Compound  Space group  System  Theory  Remark  Anisotropic component (A∥ − A_iso)/2 of the ⁹¹Zr hyperfine tensor [MHz]
baddeleyite (zirconium oxide)  -  La substituting for Zr neighboring Nb substituting for Zr, charge +1, spin 1/2, about C1 symmetry, nucleus: Zr with 7 O at 2.03 to 2.32 Å, 2.23 Å from the atom with the most spin  PBEsol on HSE06 geometries  a lower, rearranged state exists; the isotropic part lacks core polarization  -3.56
ordered Hf0.5Zr0.5O2  #7  Al substituting for Hf neighboring W substituting for Hf, polar orthorhombic phase, Hf and Zr in alternate (001) planes, charge 0, spin 1/2, about C1 symmetry, nucleus: Zr with 7 O at 2.06 to 2.27 Å, 3.39 Å from the atom with the most spin  PBEsol on HSE06 geometries  hardly checked against measurements for such a metal; the isotropic part lacks core polarization  -0.82